{"formula": "MgCd₂Se₃", "sg": "Imm2, #44", "xc": "DFT-r2SCAN", "density ρ [g/cm³]": 4.81, "ΔE vs. competing phases [meV/atom]": 3, "cohesive energy (E_coh) [eV atom⁻¹]": 2.90}
{"formula": "In₃AsP₂", "sg": "Cc, #9", "xc": "r2SCAN+rVV10", "density ρ [g/cm³]": 5.06, "ΔE vs. competing phases [meV/atom]": 2, "cohesive energy (E_coh) [eV atom⁻¹]": 3.37}
{"formula": "BiSb3Se6", "sg": "R3m", "xc": "DFT-r2SCAN", "magnetization M [μB/atom]": 0.0}
{"formula": "Ti24Al8C16O", "sg": "P-6m2", "case": "no spin", "xc": "DFT-r2SCAN", "atomic volume [Å^3/atom]": 12}